First-principles data

| Formula | Space group | Case | Functional | Remark | Formation energy from the elements [eV atom⁻¹] | experimental value |
|---|---|---|---|---|---|---|
| Bi4 Cs3 Rb1 Sn4 | #8 | - | PET-OMat-S (machine-learned potential) | - | -0.28 | - |
| As1 Cr1 Mg2 O6 | #63 | - | PBE+U | - | -2.28 | - |
| MgPt2Ga | Fm-3m | - | LAK | - | -0.74 | - |
| Nb1 Se1 | #187 | - | optB86b-vdW | doubtful: it includes the strain energy of another functional's geometry | -0.61 | - |
| N3 Sr3 V1 | #63 | - | r2SCAN | - | -1.13 | - |
| Mo4Ir3Ni3 | P3m1 | - | optPBE-vdW | doubtful: it includes the strain energy of another functional's geometry | 0.08 | - |
| In2O | R-3m | - | vdW-DF-cx | doubtful: it includes the strain energy of another functional's geometry | -0.75 | - |
| Cs2 Rb2 Se1 Te1 | #11 | - | r2SCAN | - | -1.24 | - |
| Ba2 Cd1 Ga7 | #115 | - | PBEsol | - | -0.45 | - |
| Ag1 Au3 Mg2 Zn10 | #8 | - | HSE06 | - | -0.17 | - |
| Ag1 Co2 Cu4 Pt1 | #25 | - | OFR2 | doubtful: it includes the strain energy of another functional's geometry | 0.12 | - |
| Ga2 La1 Sb1 | #123 | - | PBEsol | - | -0.62 | - |
| In2Ge3S3Te3 | R3m | - | MACE-MPA-0 (machine-learned potential) | doubtful: it includes the strain energy of another functional's geometry | -0.21 | - |
| Ge3 Si1 Zr2 | #5 | - | PBEsol | - | -0.65 | - |
| S1 Sn1 | #129 | P4/nmm starting geometry | LDA | doubtful: it includes the strain energy of another functional's geometry | -0.41 | S1 Sn1 (Pnma): formation enthalpy -100 kJ/mol (298 K) |
| Fe2 Ga1 U2 | #127 | - | rMS-RPBEl | doubtful: it includes the strain energy of another functional's geometry | -0.07 | - |
| Co4 Ga2 Mg1 V1 | #123 | - | OFR2 | doubtful: it includes the strain energy of another functional's geometry | -0.26 | - |
| Co2 Ir1 Mo2 Pt3 | #25 | - | vdW-DF-C09 | doubtful: it includes the strain energy of another functional's geometry | -0.15 | - |
| As3 Ga5 N1 P1 | #1 | P1 atomic arrangement with 40% mixed pairs | PBEsol | doubtful: it relaxed to a cell whose proportions differ from the given one's by over 8% | -0.27 | - |
| SrCaOsH6 | F-43m | - | HSE06 | - | -0.67 | - |
| Ba3CaPb2O9 | P-3m1 | - | BEEF-vdW | doubtful: it includes the strain energy of another functional's geometry | -1.87 | - |
| K2SrTa2O7 | I4/mmm | - | SevenNet-0 (machine-learned potential) | - | -2.79 | - |
| O6 Pb2 Ta1 Ti1 | #123 | - | MACE-MPA-0 (machine-learned potential) | - | -2.36 | - |
| Hf1 Pb1 S3 | #167 | - | RPA@r2SCAN | - | -1.31 | - |